eta-AuSn4 (Ccce), +3.6% uniaxial strain along [100], other dimensions held by DFT-LDA -> density of states within about 0.2 eV of the Fermi level 0.484 states/eV per atom